| Compound | Space group | Functional | Remark | Top optical phonon [cm⁻¹] |
|---|---|---|---|---|
| TiTa3Si2 | Fmm2 | r2SCAN | without LO-TO splitting | 440 |